HfTi5C2N4 [Pmm2], Mn-for-Ti substitution (MnTi) (site 5 of 5), substitution level 1/20; DFT-HSE06 (remark: doubtful: it includes the strain energy of another functional's geometry); substitutional energy 2.48 eV
Hf2TiGeO8 [P2/m], La-for-Hf substitution (LaHf), substitution level 1/4; PET-OMat-S (machine-learned potential); substitutional energy 3.22 eV
intermetallic Y2Au2Pb [P42/mnm], Sn-for-Pb substitution (SnPb), substitution level 1/8; MACE-MPA-0 (machine-learned potential); substitutional energy -0.31 eV
intermetallic Mg3Pd2Ag3 [P-62m], Cd-for-Mg substitution (CdMg), substitution level 1/9; DFT-HSE06; substitutional energy 0.43 eV
CoNi3Ge2Si2 [Amm2], Al-for-Co substitution (AlCo), substitution level 1/4; N12; substitutional energy 2.04 eV
LiH2AsOF6 [Imma], Mn-for-Li substitution (MnLi), substitution level 1/4; DFT-r2SCAN (remark: doubtful: two programs disagree under PBEsol); substitutional energy 2.40 eV
potassium silver fluoride K3Ag2F7 [Ccce], Au-for-Ag substitution (AuAg), substitution level 1/4; MS-PBEl (remark: doubtful: it includes the strain energy of another functional's geometry); substitutional energy 0.90 eV
plutonium cobalt silicide PuCo2Si2 [Fmmm], Ni-for-Co substitution (NiCo), substitution level 1/12; DFT-PBEsol; substitutional energy -0.01 eV